TiTaNb2N4 in P3m1, -3% biaxial strain in the (0001) plane
functional: PBEsol
volume: 9.7 Å³/atom

ZrHf3O8 in Pmm2, no. 25
functional: PBE
volume: 11.2 Å³/atom

AlCo in P-6m2, no. 187
functional: PBEsol
volume: 11.9 Å³/atom

Al2GaP3 in I-4m2, no. 119, +2% biaxial strain in the (100) plane
functional: LDA
volume: 20.7 Å³/atom